Al2AsSb (P-4m2); PBEsol; average electron effective mass: 0.13 m_e
MoTiN2 (P-6m2, hexagonal); PET-OMat-S (machine-learned potential); lowest ω_opt(Γ) (< 0 if imaginary): 238.2 1/cm